Computed values

Crystal & Space group & Case & Method & Remark & Result \\
\hline
Ca3Y (101) surface & P4/nmm, no. 129 & film 11.1 angstroms in thickness & LDA & doubtful: it includes the strain energy of another functional's geometry & E_surf 0.7 J m⁻² \\
YTi2S4I & P4/mmm & (101) surface, 4.1 Å film & r²SCAN & - & near-Fermi-level density of states (DOS, window half-width ≈ 0.2 eV) 0.842 states/eV per atom \\
stannite Cu2ZnSiTe4 & I-42m & Mo substituting for Si, 1 in 5 & r2SCAN+rVV10 & - & total magnetization of the cell 2 μB; maximum local spin moment 1.610 μB \\
Sr2In3 & Fdd2, no. 43 & - & SOGGA & - & near-Fermi-level density of states (DOS, window half-width ≈ 0.2 eV) 0.554 states/eV per atom \\
Pb4S3Se & Pmmm, no. 47 & Cl_Se, 1 of 4 replaced & rVV10 & - & lattice parameter a 4.269 Å; lattice constant b 6.086 Å; cell parameter along the c axis 8.673 Å; mean dopant–neighbour distance over the 6 closest atoms 3.140 Å; change in average atomic volume 0.034 % \\
TaNbCAs & P-3m1 & Ge substituting for As, 1 in 8 & r²SCAN & - & near-Fermi-level density of states (DOS, window half-width ≈ 0.4 eV) 0.308 states/eV per atom \\
VAgAl2 & P4/mmm, no. 123 & Ag_V^{×}, supercell size: 32 atoms & PBEsol & - & near-Fermi-level density of states (DOS, window half-width ≈ 0.4 eV) 0.463 states/eV per atom \\
Ag4Zn2SnSiO8 & P1, no. 1 & - & SevenNet-0 (machine-learned potential) & - & polycrystalline transverse sound velocity 1.708 km/s; ΘD (elastic) 235.9 K \\
In5GaSe3S3 & Cm, no. 8 & nanosheet, layer count 2 & r2SCAN+D3(BJ) & - & average electron effective mass 0.21 m_0 \\
Mn4Ir2Co4CuAuAl4 & I-42m, no. 121 & - & PBEsol+DMFT & - & maximum dynamically screened moment of a d shell in the paramagnetic state 3.564 μB; maximum instantaneous local moment of a d shell 3.719 μB \\
YRh2Zn2 (100) surface & P4/mbm, no. 127 & film 14.4 angstroms in thickness & PBEsol & - & near-Fermi-level density of states (DOS, window half-width ≈ 0.2 eV) 0.415 states/eV per atom \\
La2CuZn4Al3 & P-4m2, no. 115 & Al_La^{×}, 30-atom supercell, referenced to the pure elements & rVV10 & doubtful: it includes the strain energy of another functional's geometry & formation energy 3.1 eV \\
HfZrNi4 & F-43m, no. 216 & - & TM & - & near-Fermi-level density of states (DOS, window half-width ≈ 0.4 eV) 0.895 states/eV per atom \\
PdCuAl2 (110) surface & Fm-3m, no. 225 & film 8.5 angstroms in thickness & r2SCAN+SOC & doubtful & near-Fermi-level density of states (DOS, window half-width ≈ 0.2 eV) 0.379 states/eV per atom \\
MgCu2Zn3O6 & P31m, no. 157 & - & r2SCAN+D3(BJ) & - & volume per atom 12 Å3/atom \\
K2Ni4Te3Se & Amm2, no. 38 & - & r²SCAN & - & calculated Eg 0.0 eV \\